DFT results

[r2SCAN ΔSCF] cubic BAs, nearest-neighbor As_B–V_B pair, charge -1, atom: As with 4 As at 2.37 to 2.40 Å, part of the defect (remark: such values missed their lab check; one k-point can split like atoms by about 0.3 eV; less sure, as charge may have moved towards the hole): core-level As 3d binding-energy shift (relative to the perfect crystal) = 0.04 eV, final-state (screening) part of the As 3d shift (relative to the perfect crystal) = -0.43 eV
[HSE06 ΔSCF] Al2O3 on As-terminated In0.5Ga0.5As(001), As atom (bonded to 1 Ga at 2.48 Å, 1 In at 2.69 Å and 1 Al at 2.73 Å; 2.3 Å from the defect's centre; 0.8 Å into the In0.5Ga0.5As from the interface) at an As dangling bond (backed by one Al, one Ga and one In) with added OH (charge -1; spin moment 1 μB; 0.1 Å into the In0.5Ga0.5As from the interface) in a stack (remark: atoms' shifts narrowly missed their lab check; one small model of the interface; the alloy is an ordered stand-in; the mean of any spin-split line; the passivant doesn't stay bonded at the defect; the defect has rebonded away from its first site): core-level As 3d binding-energy shift (relative to the same atom without the defect) = -1.17 eV
[r2SCAN ΔSCF] 4H-SiC in P63mc, Al on Si's site next to As on Si's site, 4H polytype, charge 0, on the Si site with 4 C at 1.89 to 1.90 Å and the Si site with 4 C at 1.88 to 1.89 Å, atom: As with 4 C at 1.89 to 1.93 Å, part of the defect (remark: such values missed their lab check): core-level As 3d binding-energy shift (relative to As on Si's site at charge +1) = -0.48 eV, initial-state part of the As 3d shift (relative to As on Si's site at charge +1) = -0.48 eV, final-state (screening) part of the As 3d shift (relative to As on Si's site at charge +1) = 0.00 eV
[HSE06 ΔSCF on r2SCAN geometries] zinc-blende GaAs, nearest-neighbor Mg_Ga–V_As pair, charge -2, atom: As with 3 Ga at 2.42 to 2.43 Å and 1 Mg at 2.61 Å, 2.6 Å from the defect (remark: such values missed their lab check; one k-point can split like atoms by about 0.3 eV): core-level As 3d binding-energy shift (relative to the perfect crystal) = -0.90 eV
[PBEsol ΔSCF on r2SCAN geometries] α-GaN, nearest-neighbor As_N–Ca_Ga pair, charge +3, atom: As with 2 N at 1.89 to 2.18 Å, 1 Ga at 2.39 Å and 1 Ca at 2.62 Å, part of the defect (remark: such values missed their lab check): core-level As 3d binding-energy shift (relative to As on Ga's site at charge +2) = -1.65 eV